r²SCAN+rVV10 run on single Rh adatom at a close-packed step of Ag(100) (remark: the adatom is metastable, as it's lower once it enters or rearranges the surface) finished: first-neighbour Ag distance at the step foot = 2.63 Å, Bader charge at the foot of the step = -0.20 e, magnitude of the Hirshfeld-partitioned spin moment at the step foot = 0.24 μ_B